| Compound | Symmetry | Case | Theory | Remark | Result |
|---|---|---|---|---|---|
| wurtzite aluminum nitride | P63mc | Ga_Al–O_N, charge 0, spin 1/2, about Cs symmetry, nucleus: Al with 4 N at 1.87 to 1.90 Å, 6.27 Å from the atom with the most spin, mean of 2 alike | PBEsol on HSE06 geometries | this charge is never the stable one; rough, as it's sensitive to the k-mesh; the isotropic part lacks core polarization | isotropic ²⁷Al hyperfine coupling a 11.9 MHz; axial ²⁷Al hyperfine coupling b (A∥ = a + 2b) -0.12 MHz |
| near-interfacial O_i defect in an a-Al2O3/a-InGa3Zn2O8 stack | - | depth of 6.9 Å in amorphous InGa3Zn2O8 from interface 2, 2 O neighbor(s) in charge state +2, 1 Ga and 2 In neighbor(s) in charge state -2 | HSE | one site in one model; the defect moves or rebonds away from this site; its depth differs with its charge; this method missed its lab check | isotropic O-17 hyperfine coupling of the atom with the most spin (charge state -1) -56.4 MHz |
| bare, unpassivated (110) GaAs | - | O atom (in OH; bonded to H, and to Ga of the surface) of the adsorbed product of the step H2O → OH* + H* (H2O dissociates at a bond to H), adsorption density 0.74 nm⁻² | r²SCAN ΔSCF on r²SCAN+rVV10 geometries | not checked against measurements; the product may have lower forms | core-level O 1s binding-energy shift (relative to O bonded to 2 H in gaseous H2O) -4.75 eV; initial-state part of the O 1s shift (relative to O bonded to 2 H in gaseous H2O) -0.83 eV; final-state (screening) part of the O 1s shift (relative to O bonded to 2 H in gaseous H2O) -3.92 eV |
| amorphous HfO2 with 6.7 F per nm² | - | band of the Hf-F stretch of F bonded to two Hf (3 modes per cell), 1.2 nm² cell | rev-vdW-DF2 | not checked against measurements; one small patch, and a learned potential made the glass; less sure, as it couples to atoms that were held | infrared intensity (per cell, field normal to the surface) 64 km/mol |
| ZrSiO4 (zirconium orthosilicate) | I41/amd | point defect N_O, charge +3, spin 1, about C1 symmetry, nucleus: O with 1 Si at 1.62 Å and 2 Zr at 2.16 to 2.27 Å, 2.53 Å from the atom with the most spin | DD-PBE0 on HSE06 geometries | this charge is never the stable one; a lower, rearranged state exists | isotropic ¹⁷O hyperfine coupling a -8.42 MHz; axial ¹⁷O hyperfine coupling b (A∥ = a + 2b) -4.63 MHz; quadrupole coupling eQVzz/h of ¹⁷O -2.63 MHz; net spin on the atom (in its Voronoi cell) 0.050 electrons |
| Ir(111), with a quarter layer of O in fcc hollows (2×2) | - | N atom (bonded to 2 C and Al; one of 3 alike) of intact adsorbed Al(NMe2)3, coverage 0.98 per nm² | RPBE ΔSCF on r²SCAN+rVV10 geometries | not checked against measurements | core-level N 1s binding-energy shift (relative to N bonded to 2 C and Al in gaseous Al(NMe2)3, after adding the adsorbate-free surface's work function) -0.16 eV |
| cubic diamond (carbon) | - | Be_C–O_C, charge -2, atom: O with 2 C at 1.43 Å and 1 Be at 1.59 Å, part of the defect | PBEsol ΔSCF on r²SCAN geometries | such values missed their lab check; one k-point can split like atoms by about 0.3 eV | core-level O 1s binding-energy shift (relative to interstitial O at charge 0) -0.80 eV |
| t-phase Hf0.75Zr0.25O2 (P42/nmc) with 12.5% Gd (cation-site basis) and 3.12% compensating O vacancies (O-site basis) | - | fully relaxed Hf21Zr7Gd4O62 supercell, one special quasi-random structure | LDA | the same calculation in r2SCAN+rVV10 missed its lab check; the cell is held, and may deform if free; linear only in small fields; nearer to cubic than to tetragonal | mean static permittivity (at fixed strain) 33.3; lowest principal static permittivity (at fixed strain) 26.0; middle principal static permittivity (at fixed strain) 34.6; highest principal static permittivity (at fixed strain) 39.2 |
| wurtzite GaN | P63mc | Be on Ga's site next to Mg on Ga's site, charge -1, spin 1/2, about C1 symmetry, nucleus: N with 1 Be at 1.83 Å, 2 Ga at 1.96 to 1.97 Å and 1 Mg at 2.21 Å, with the most spin | r²SCAN on HSE06 geometries | in a test radical the isotropic part was over 25% off the all-electron value | isotropic ¹⁴N hyperfine coupling a 35.8 MHz; axial ¹⁴N hyperfine coupling b (A∥ = a + 2b) 26.6 MHz |
| amorphous In-Ga-Zn oxide (In:Ga:Zn = 2:1:3) | - | O atom (neighbours Ga at 1.90 Å (which has 4 O), Zn at 1.91 Å (4 O), In at 2.08 Å (5 O); 3.68 Å from the defect) at interstitial H (charge -1; as H on metal; nearest metals Zn at 1.7 Å, Ga at 1.8 Å, In at 2.6 Å, Ga at 3.0 Å and Zn at 3.0 Å) | r²SCAN | such values missed their lab check; a learned potential made the glass; usually not the lowest form at this charge | quadrupole coupling C_Q of ¹⁷O 4.34 MHz; field-gradient asymmetry η 0.10 |
| reaction 5 MoO2Cl2(g) + 11/2 SiH3CH3(g) → Mo5Si3(s) + 5/2 SiCl4(g) + 11/2 CO(g) + 33/2 H2(g) + 9/4 O2(g) | - | - | CCSD(T) with measured sublimation enthalpies and rev-vdW-DF2's formation energy of the solid | - | reaction enthalpy at 298 K 6.82 eV |
| reaction (Cp)* → cyclo[CCHCHCHCH]* + H* on Co/Si-terminated CoSi(100) precovered with 15.4 Si per nm² | - | 1.17 nm² of surface per periodic cell | harmonic transition-state theory on r²SCAN+rVV10//rev-vdW-DF2 | the same calculation in rev-vdW-DF2 missed its lab check on clean surfaces' barriers; the surface itself rearranges; the layer rearranges into a higher form than its reference, and a lower one may exist; the slab's lower magnetic state isn't used | log10 of the forward rate constant in s⁻¹ (200 °C) -4.0; log10 of the forward rate constant in s⁻¹ (300 °C) -0.9; log10 of the forward rate constant in s⁻¹ (400 °C) 1.4; log10 of the backward rate constant in s⁻¹ (300 °C, per site at unit coverages) 0.2 |
| the aqueous conversion of [Ge(C6H4O2)(H2O)] (trigonal pyramidal, singlet, ligand bound by 2 phenolic O) to [Ge(C6H4O2)(H2O)2] (seesaw, singlet, ligand bound by 2 phenolic O) | - | balanced by liquid water; ligand, in any protonation state: catecholate | r²SCAN-D4/SMD//B3LYP-D4 with no outer waters | not checked against measurements | standard Gibbs energy change at 25 °C 8.8 kJ/mol |
| RhCl(PF3)2* dissociation into RhCl(PF3)* and PF3* on Rh(111) with 7.6 preadsorbed CO per nm² | - | 1.57 nm² of surface per periodic cell | harmonic transition-state theory on RPBE//rev-vdW-DF2 | the barrier may be too high, as the path starts above the reactants' lowest state; an earlier saddle may be higher; may be too fast, as any rise to the separated fragments isn't counted | log10 of the forward rate constant in s⁻¹ (200 °C) 4.6; log10 of the forward rate constant in s⁻¹ (300 °C) 6.0; log10 of the forward rate constant in s⁻¹ (400 °C) 6.9; log10 of the reaction probability per collision from the gas (300 °C, if the layer doesn't block it) -14.1 |
| amorphous InGaZnO_x (In/Ga/Zn molar ratio 2/3/1) | - | O atom (neighbours Zn at 1.98 Å (which has 5 O), In at 2.14 Å (6 O), In at 2.22 Å (4 O), In at 2.35 Å (6 O); 3.53 Å from the defect) at an O vacancy (charge 0; the missing O was bonded to 1 In, 1 Ga and 1 Zn; nearest metals In at 1.8 Å, Ga at 2.0 Å, Zn at 2.2 Å, In at 3.3 Å and In at 3.5 Å) | r²SCAN | such values missed their lab check; a learned potential made the glass; includes a lasting rearrangement of the glass | quadrupole coupling C_Q of ¹⁷O -1.90 MHz; field-gradient asymmetry η 0.21 |
| amorphous Ga-Zn mixed oxide with a molar Ga-to-Zn ratio of 2:1 | - | Ga atom (bonded to 4 O; 3.70 Å from the defect) at interstitial H (charge -1; as a hydroxyl; nearest metals Ga at 2.4 Å, Zn at 2.5 Å, Zn at 3.1 Å, Ga at 3.1 Å and Zn at 3.2 Å) | LAK on r²SCAN geometries | such values missed their lab check; a learned potential made the glass; it may ionize in a larger cell; metals trap two of the electrons; the sign means little, as η is near 1 | quadrupole coupling C_Q of ⁷¹Ga -22.5 MHz |
| reaction ZrCp2Cl2* + Al(N(CH3)2)2* → ZrCp2Cl* + Al(N(CH3)2)2Cl* on Al-terminated D023-ZrAl3(110) | - | - | r²SCAN+rVV10//rev-vdW-DF2 | this method puts whole depositions too far uphill | reaction energy (each species adsorbed separately) -0.62 eV |
| intermediate in the aqueous oxidation of the Ge-Ge bond of GeH2(OH)-GeH3 (a cluster model of germanium) by ClO⁻ | - | 3 further explicit waters, etchant at 1 mol/L, multistep oxidation; at this point: adduct | B3LYP-D4/C-PCM | - | Ge-Ge distance (bond to the leaving group) 2.443 Å |
| Ru2Al3 | I4/mmm | point defect Mn_Ru | r²SCAN | not checked against measurements | solution energy (against bulk Mn and bulk Ru) 0.87 eV |
| reconstructed OH-terminated amorphous Al2O3 surface with 0.9 HF/nm² added | - | recoil ejection of AlF(OH) from the surface, single trajectory, recoil energy 16.22 eV, whole AlF(OH) group kicked along the outward surface normal, 2 Al–O bonds to the surface, group's Al atom 2.05 Å below the topmost atom, 1.11 nm² cell, 0 K | r²SCAN molecular dynamics | a learned potential made the glass | magnetic moment within the AlF(OH)'s atomic spheres (at 68.78 fs) 0.00 μB; magnetic moment within the AlF(OH)'s atomic spheres (at 85.72 fs) 0.14 μB; magnetic moment within the AlF(OH)'s atomic spheres (at 103.72 fs) 0.24 μB |
| K atom dissolved interstitially in amorphous Ti42Si8N50 | - | relaxed from the largest voids, site-averaged | RPBE on r²SCAN geometries | not checked against measurements; a learned potential made the glass | solution energy (against bulk K) 1.33 eV |
| COOH adsorbed on the Mo(110) surface with 2.3 preadsorbed acetylacetonate ligands per nm² | - | 1.75 nm² cell, acac: acetylacetonate | r²SCAN+rVV10//rev-vdW-DF2 | the same calculation in rev-vdW-DF2 missed its lab check on clean surfaces; the layer has a lower arrangement that the search missed | formation energy (against H2O(g), CH4(g) and H2(g)) 0.97 eV |
| monoclinic gallium(III) oxide | - | Fe_Ga–H_i, 6-fold O-coordinated Ga site, mean distance 2.00 Å, total magnetic moment 4 μB for q = +2 and 5 μB for q = +1 | r²SCAN | the pair isn't bound at some charges; such energies were too low in their lab check | vertical emission energy if radiative (electron capture at charge +2) 1.76 eV |
| W(CH3)6* → W(CH3)5* + CH3* on tetragonal WSi2(112) (Si-terminated) with 14.5 Si/nm² preadsorbed | - | 1.24 nm² of surface per periodic cell | rev-vdW-DF2 | this method missed its lab check on clean surfaces' barriers; the search may have missed a lower arrangement of the layer; it binds differently on the clean surface | energy of the transition state less that on the clean surface, both relative to the gas 0.49 eV |
| an O vacancy with added 2 F near the interface of amorphous HfO2 on amorphous In2O3 | - | 2.0 Å into the amorphous HfO2 from interface 1 | HISS | one site in one model; a lower state of another sort isn't counted; a lower structure may be missing; not checked against measurements | binding energy (positive if bound) relative to 2 free F atoms (Fermi level at the VBM of amorphous In2O3) 4.84 eV |
| rutile stannic oxide | P42/mnm | point defect Mg_i, defects of charge +2 at 1×10²⁰ cm⁻³, no scattering by free electrons or holes, mean over crystal directions | r²SCAN + T-matrix and Boltzmann transport | this method missed its lab check on dopants that give free carriers; the defect's scattering is probably a little low | reduction of the lattice thermal conductivity at 300 K 32 %; added thermal resistivity at 300 K 9.8 m K/kW |
| amorphous Ga-Zn oxide (Ga:Zn = 1:1) | - | Ga atom (with a share of the trapped electrons; neighbours O at 1.96, 1.97 and 1.97 Å; nearest metal Zn at 2.41 Å; 2.56 Å from the defect) at interstitial H (charge -1; as a hydroxyl; nearest metals Zn at 2.4 Å, Ga at 2.5 Å, Ga at 2.6 Å, Zn at 2.7 Å and Ga at 3.0 Å) | r²SCAN ΔSCF | not checked against measurements; a learned potential made the glass; metals trap two of the electrons; includes a lasting rearrangement of the glass; without the cell's charged background, about 0.2 eV higher per unit of positive charge | core-level Ga 2p binding-energy shift (relative to its element's mean in the defect-free film) -0.12 eV |
| an Al vacancy near the interface of amorphous Al2O3 on amorphous InGaZnO4 | - | 1.8 Å into the amorphous Al2O3 from interface 1 | HSE | one site in one model; includes a wider rearrangement of the stack; this method missed its lab check | transition level above valence band of amorphous InGaZnO4 (-1/-3) 1.30 eV |
| rutile germania | P42/mnm | point defect Os_Ge, spin-polarized, total moment 3 μB at charge state +1 and 2 μB at charge state 0 | HSE | the spin is unsure; such values missed their lab check | emission width at 0 K (electron capture at charge +1) 0.54 eV; emission width at 0 K (hole capture at charge 0) 0.54 eV |
| wurtzite GaN with 25% Nd on the cation sublattice | - | unstressed, one Ga36Nd12N48 SQS, uniform polarity inversion across the flat-layer hexagonal state | r²SCAN+rVV10 | not checked against measurements | switching barrier 366.8 meV per formula unit; energy of the reversed state relative to the start, with the dopants left in place 12.8 meV per formula unit; spontaneous polarization (half the charge switched along c) 113.7 μC/cm² |
| a-Hf0.5Zr0.5O2/a-SiO2 stack | - | O atom (bonded to 1 H at 0.97 Å, 1 Si at 1.70 Å and 1 Hf at 2.21 Å; bonded to the added H; 0.9 Å into the amorphous SiO2 from the interface) at interstitial H (charge +1; 1.7 Å into the amorphous SiO2 from the interface) in a stack | r²SCAN ΔSCF on HSE06 geometries | atoms' shifts narrowly missed their lab check; one small model of the interface; includes this model's interface dipole | core-level O 1s binding-energy shift (relative to the mean line inside the amorphous Hf0.5Zr0.5O2 without the defect) 3.65 eV |
| (101) face of α-cristobalite (SiO2) bearing 4.9 single silanols (≡Si–OH) per square nanometre | - | reaction O-InEt2* + H2O → O-InEt(OH)* + C2H6 (co-reactant's ligand exchange; following O-H* + InEt3 → O-InEt2* + C2H6; the grafted In is bonded to one O and one OH of the surface), calculated in a cell of 1.63 square nanometers | HSE06-D3(BJ)//r²SCAN+rVV10 with a ωB97M-V cluster correction | not checked against measurements; includes a rearrangement of the surface | adsorption energy before reaction (negative if bound) -0.75 eV |